First-principles data

Pd3PtS4 (#84) was studied in r2SCAN, where its ⟨V_Bader⟩(Pd) equals 17.0 Å3, its ⟨V_Bader⟩(Pt) equals 19.3 Å3 and its ⟨V_Bader⟩(S) equals 17.1 Å3.
Within r2SCAN shifted to the HSE06 gap, BiCuGe2S6 (#15) is found to have a computed absorption onset energy minus bandgap of 0.37 eV, an absorption threshold for vertical transitions at α = 10 μm⁻¹ of 2.23 eV, an α_dir(589 nm) of 1.9 per μm and a photovoltaic efficiency limit of a 0.5 μm film from direct optical transitions of 17.4 %.
KBaAsO4 (Pnma) was studied in r2SCAN, where its effective mass of holes in the a direction equals 6.3 m_0, its mh* along c equals 7.4 m_0 and its effective hole mass parallel to b equals 8.2 m_0.
Ca5GeSi2 (#140) was studied in r2SCAN, where its avg. Bader charge (Ca) equals 1.32 e, its avg. Bader charge (Ge) equals -2.64 e and its avg. Bader charge (Si) equals -1.97 e.
BaSr3Co4O12 (#1) was studied in r2SCAN+U, where its bulk modulus B0 equals 88 GPa.
C9H8Cl2O (#14) was studied in r2SCAN + SOC, where its bandgap (r2SCAN, SOC included) equals 2.96 eV.
KLiPu2S4 (Cmcm) was studied in r2SCAN, where its mh* along c equals 0.65 m_0, its effective mass of holes in the a direction equals 0.85 m_0 and its effective hole mass parallel to b equals 1.0 m_0.
Within r2SCAN, LaMgGaGe2 (#156) is found to have a lanthanum 5d occupation number per atom of 2.1, a normalized first moment of the occupied La 5d projected density of states about EF of -2.72 eV, a lanthanum 4f occupation number per atom of 0.2, a normalized first moment of the occupied La 4f projected density of states about EF of -1.57 eV, a gallium 4s occupation number per atom of 1.1 and a normalized first moment of the occupied Ga 4s projected density of states about EF of -6.99 eV.